Formula	Case	Functional	Shortest O–Rh bond length between adsorbate and surface [Å]	Intramolecular C–H bond length of the adsorbed species [Å]	Intramolecular C–O bond length of the adsorbed species [Å]	Intramolecular O–H bond length of the adsorbed species [Å]
CH3OH on the (111) surface of rhodium precovered with 3.0 PF3 species per nm²	supercell area of 1.01 nm²	rev-vdW-DF2	2.23	1.10	1.45	0.98